Simulation summary

Formula  Symmetry  Case  Method  Remark  Result
ThGa₂  P6/mmm, hexagonal  conduction electrons  HSE06+SOC  -  Seebeck coefficient at 900 K and a carrier concentration of 1e+18 cm⁻³ -80 uV/K; Seebeck coefficient at 900 K and a carrier concentration of 1e+19 cm⁻³ -80 uV/K; Seebeck coefficient at 900 K and a carrier concentration of 1e+20 cm⁻³ -81 uV/K; Seebeck coefficient at 900 K and a carrier concentration of 1e+21 cm⁻³ -74 uV/K
CaAuP  P6₃/mmc, hexagonal  conduction electrons  HSE06+SOC  -  Seebeck coefficient at 900 K and a carrier concentration of 1e+18 cm⁻³ -44 uV/K; Seebeck coefficient at 900 K and a carrier concentration of 1e+19 cm⁻³ -56 uV/K; Seebeck coefficient at 900 K and a carrier concentration of 1e+20 cm⁻³ -141 uV/K; Seebeck coefficient at 900 K and a carrier concentration of 1e+21 cm⁻³ -138 uV/K
Bi₄SnTe₇  P3̄m1, trigonal  conduction electrons  HSE06+SOC  -  Seebeck coefficient at 900 K and a carrier concentration of 1e+18 cm⁻³ -21 uV/K; Seebeck coefficient at 900 K and a carrier concentration of 1e+19 cm⁻³ -34 uV/K
Sn₂S₃  P2₁/m, monoclinic  p-type transport  r2SCAN+SOC  The undoped crystal's own electrons and holes change the coefficient by 10 μV/K or more up to 10¹⁸ per cm³ at 600 K and up to 10¹⁹ at 900 K, and the second set's often at heavier doping and lower temperature too. Those values, of which some even have their sign reversed, hang on the gap, and on giving electrons and holes the same relaxation time. r2SCAN usually makes a gap too narrow. HSE06 gives these bands a gap of 0.95 eV  Seebeck coefficient at 900 K and a carrier concentration of 1e+18 cm⁻³ -24 uV/K
Cu2ZrTe2Se  C2/m  electrons  HSE06+SOC  -  Seebeck coefficient at 900 K and a carrier concentration of 1e+18 cm⁻³ -4 uV/K
Ba₃ScTe₅  P6₃/mcm, hexagonal  p-type transport  HSE06+SOC  -  Seebeck coefficient at 900 K and a carrier concentration of 1e+19 cm⁻³ 3 uV/K; Seebeck coefficient at 900 K and a carrier concentration of 1e+20 cm⁻³ 2 uV/K
L21 Fe₂TiSi  -  conduction electrons  HSE06+SOC  -  Seebeck coefficient at 900 K and a carrier concentration of 1e+18 cm⁻³ -865 uV/K; Seebeck coefficient at 900 K and a carrier concentration of 1e+19 cm⁻³ -667 uV/K; Seebeck coefficient at 900 K and a carrier concentration of 1e+20 cm⁻³ -470 uV/K; Seebeck coefficient at 900 K and a carrier concentration of 1e+21 cm⁻³ -283 uV/K
Ba₅Nb₂O₁₀  Cmc2₁, orthorhombic  conduction electrons  HSE06+SOC  -  Seebeck coefficient at 900 K and a carrier concentration of 1e+18 cm⁻³ -657 uV/K; Seebeck coefficient at 900 K and a carrier concentration of 1e+19 cm⁻³ -460 uV/K; Seebeck coefficient at 900 K and a carrier concentration of 1e+20 cm⁻³ -266 uV/K; Seebeck coefficient at 900 K and a carrier concentration of 1e+21 cm⁻³ -96 uV/K
AgSbS  Pnma  holes  r2SCAN+SOC  The undoped crystal's own electrons and holes change the coefficient by 10 μV/K or more up to 10¹⁸ per cm³ at 300 K, up to 10¹⁹ at 600 K and up to 10²⁰ at 900 K, and the second set's often at heavier doping and lower temperature too. Those values, of which some even have their sign reversed, hang on the gap, and on giving electrons and holes the same relaxation time. r2SCAN usually makes a gap too narrow  Seebeck coefficient at 900 K and a carrier concentration of 1e+19 cm⁻³ 4 uV/K
FeAs4  C2/m  electrons  HSE06+SOC  -  Seebeck coefficient at 900 K and a carrier concentration of 1e+18 cm⁻³ -245 uV/K; Seebeck coefficient at 900 K and a carrier concentration of 1e+19 cm⁻³ -441 uV/K; Seebeck coefficient at 900 K and a carrier concentration of 1e+20 cm⁻³ -266 uV/K; Seebeck coefficient at 900 K and a carrier concentration of 1e+21 cm⁻³ -114 uV/K
Y3AlC3  Pmma  electrons  r2SCAN+SOC  The undoped crystal's own electrons and holes change the coefficient by 10 μV/K or more up to 10²¹ per cm³ at 300 K, up to 10²¹ at 600 K and up to 10²¹ at 900 K, and the second set's often at heavier doping and lower temperature too. Those values, of which some even have their sign reversed, hang on the overlap, and on giving electrons and holes the same relaxation time. r2SCAN can close a real gap. HSE06 gives these bands no gap  Seebeck coefficient at 900 K and a carrier concentration of 1e+20 cm⁻³ -2 uV/K; Seebeck coefficient at 900 K and a carrier concentration of 1e+21 cm⁻³ 2 uV/K
SnSiP₃  Pnma, orthorhombic  conduction electrons  r2SCAN+SOC  The undoped crystal's own electrons and holes change the coefficient by 10 μV/K or more up to 10²¹ per cm³ at 300 K, up to 10²¹ at 600 K and up to 10²¹ at 900 K, and the second set's often at heavier doping and lower temperature too. Those values hang on the overlap, and on giving electrons and holes the same relaxation time. r2SCAN can close a real gap. HSE06 gives these bands no gap  Seebeck coefficient at 900 K and a carrier concentration of 1e+18 cm⁻³ -3 uV/K; Seebeck coefficient at 900 K and a carrier concentration of 1e+19 cm⁻³ -3 uV/K
Bi2TeSe2  R3m  holes  r2SCAN+SOC  The undoped crystal's own electrons and holes change the coefficient by 10 μV/K or more up to 10¹⁸ per cm³ at 300 K, up to 10¹⁹ at 600 K and up to 10²⁰ at 900 K, and the second set's often at heavier doping and lower temperature too. Those values, of which some even have their sign reversed, hang on the gap, and on giving electrons and holes the same relaxation time. r2SCAN usually makes a gap too narrow. HSE06 gives these bands a gap of 0.05 eV  Seebeck coefficient at 900 K and a carrier concentration of 1e+18 cm⁻³ -1 uV/K; Seebeck coefficient at 900 K and a carrier concentration of 1e+19 cm⁻³ 39 uV/K
Ba3Mg2Cu2Sb4  P-3m1  electrons  HSE06+SOC  -  Seebeck coefficient at 900 K and a carrier concentration of 1e+18 cm⁻³ 19 uV/K
LaTe₃  Cmcm, orthorhombic  p-type transport  r2SCAN+SOC  The undoped crystal's own electrons and holes change the coefficient by 10 μV/K or more up to 10²¹ per cm³ at 300 K, up to 10²¹ at 600 K and up to 10²¹ at 900 K, and the second set's often at heavier doping and lower temperature too. Those values, of which some even have their sign reversed, hang on the overlap, and on giving electrons and holes the same relaxation time. r2SCAN can close a real gap. HSE06 gives these bands no gap  Seebeck coefficient at 900 K and a carrier concentration of 1e+18 cm⁻³ -6 uV/K; Seebeck coefficient at 900 K and a carrier concentration of 1e+19 cm⁻³ -6 uV/K; Seebeck coefficient at 900 K and a carrier concentration of 1e+20 cm⁻³ -6 uV/K; Seebeck coefficient at 900 K and a carrier concentration of 1e+21 cm⁻³ -8 uV/K
Ba₄SrSn₅O₁₅  P4/mmm, tetragonal  p-type transport  HSE06+SOC  -  Seebeck coefficient at 900 K and a carrier concentration of 1e+18 cm⁻³ 837 uV/K; Seebeck coefficient at 900 K and a carrier concentration of 1e+19 cm⁻³ 639 uV/K; Seebeck coefficient at 900 K and a carrier concentration of 1e+20 cm⁻³ 441 uV/K; Seebeck coefficient at 900 K and a carrier concentration of 1e+21 cm⁻³ 249 uV/K